β-Si₃N₄(0001) terminated with 6.0 NH₂ and 6.0 NH groups per nm², reaction N-H* + Si(nPr)(OMe)3 → N-Si(nPr)(OMe)2* + MeOH (first ligand exchange), 1.50 nm² surface cell
functional: transition-state theory on ωB97M-V//r²SCAN+rVV10 with a CCSD(T) cluster correction
remark: r2SCAN+rVV10 missed its lab check on barriers; a higher saddle may lie on the way
log₁₀ of the first-order rate constant for reaction from the adsorbed state, in s⁻¹, at 100 °C: -3.8
log₁₀ of the first-order rate constant for reaction from the adsorbed state, in s⁻¹, at 200 °C: -0.5
log₁₀ of the first-order rate constant for reaction from the adsorbed state, in s⁻¹, at 300 °C: 1.7
log₁₀ of the first-order rate constant for reaction from the adsorbed state, in s⁻¹, at 400 °C: 3.2

clean Si0.5Ge0.5(001)-2×1, strained to the lattice of Si (−2.0%), reaction As (adatom) + Si (top layer) → As (top layer) + Si (adatom) (an adatom's exchange into the top layer), 2.36 nm² cell
functional: transition-state theory on rev-vdW-DF2//r²SCAN+rVV10
remark: not checked against measurements; one random arrangement of the alloy
log10 of the rate constant in s⁻¹ at 400 °C: 6.8
log10 of the rate constant in s⁻¹ at 600 °C: 8.3
log10 of the rate constant in s⁻¹ at 800 °C: 9.2
log10 of the rate constant in s⁻¹ at 1000 °C: 9.8